DFT results

| crystal | space group | system | functional | d(Be–Te) of the most stretched bond at shear strain γ = 0% [Å] | d(Be–Te) of the most stretched bond at shear strain γ = 1.4% [Å] | d(Be–Te) of the most stretched bond at shear strain γ = 3.5% [Å] | d(Be–Te) of the most stretched bond at shear strain γ = 7% [Å] | d(Be–Te) of the most stretched bond at shear strain γ = 10.5% [Å] | d(Be–Te) of the most stretched bond at shear strain γ = 14% [Å] |
|---|---|---|---|---|---|---|---|---|---|
| beryllium telluride (BeTe) | F-43m | in shear on (111) along [1-10], other stresses relaxed | DFT (r2SCAN) | 2.452 | 2.452 | 2.454 | 2.459 | 2.467 | 2.478 |